Simulation summary

HSE06+D3 gives Si3H12GaN [R3m] a theoretical band-gap energy of 5.63 eV.